{"formula": "tetragonal Rh3NiZn4", "sg": "P4/mmm, tetragonal", "case": "gallium substituting for zinc (Ga_{Zn}) (14-fold site), x_Ga = 25%", "xc": "r2SCAN meta-GGA", "DOS near EF (about ±0.4 eV) [states/eV per atom]": 0.430}
{"formula": "orthorhombic CuInTe2 (copper indium ditelluride)", "sg": "Pmn2_1, orthorhombic", "case": "(100) surface, d_slab = 6.6 Å", "xc": "HISS+SOC", "ionization potential [eV]": 5.43}
{"formula": "tetragonal Ca2RhIr3Sn4", "sg": "P-4m2, tetragonal", "case": "neutral iridium vacancy (V_{Ir}) (4-fold site), supercell size: 30 atoms", "xc": "DFT (PBEsol)", "DOS near EF (about ±0.4 eV) [states/eV per atom]": 0.517}
{"formula": "RhPt4", "sg": "R-3m", "case": "(10-11) surface, 9.5 Å film", "xc": "r2SCAN meta-GGA", "electron work function [eV]": 5.50}
{"formula": "Ge6S3SeTe2", "sg": "Pm", "case": "neutral Te vacancy (site 2 of 2), 24-atom cell", "xc": "DFT (PBEsol)", "calculated energy of the lowest unoccupied state relative to the highest occupied state [eV]": 0.185}
{"formula": "trigonal Sr2RhGa6", "sg": "P-3m1, trigonal", "case": "(10-10) surface, d_slab = 10.4 Å", "xc": "PET-MAD-S 1.6 (machine-learned potential)", "surface energy γ [J/m2]": 0.58}
{"formula": "tetragonal Cs3KS2", "sg": "P-4m2, tetragonal", "case": "neutral cesium-on-potassium antisite defect (Cs_{K}), relative to the pure elements, supercell of 24 atoms", "xc": "PET-OMat-S (machine-learned potential)", "E_f [eV]": -0.04}
{"formula": "orthorhombic AgCu4Al3", "sg": "Pmma, orthorhombic", "case": "gold substituting for silver (Au_{Ag}), 1 out of 4", "xc": "r2SCAN meta-GGA", "substitution energy [eV]": -0.56}
{"formula": "rhombohedral Zr2Ti3Ir", "sg": "R-3m, rhombohedral", "case": "hafnium substituting for zirconium (Hf_{Zr}), 1 out of 8", "xc": "SG4", "DOS near EF (about ±0.4 eV) [states/eV per atom]": 1.149}
{"formula": "L12 Pt3Ag", "sg": "Pm-3m, cubic", "case": "tin substituting for silver (Sn_{Ag}), 1 out of 8", "xc": "mBEEF", "remark": "doubtful: it includes the strain energy of another functional's geometry", "substitution energy [eV]": -1.75}
{"formula": "tetragonal Ba2Cu2CoO2S2", "sg": "I4/mmm, tetragonal", "case": "neutral copper vacancy (V_{Cu}), supercell size: 36 atoms", "xc": "r2SCAN meta-GGA", "remark": "doubtful", "spin polarisation of the electronic states near the Fermi level [%]": 1.37}
{"formula": "monoclinic Cs2SiH2F4", "sg": "C2/m, monoclinic", "case": "(010) surface, d_slab = 8.8 Å", "xc": "optB88-vdW", "EA [eV]": 1.44}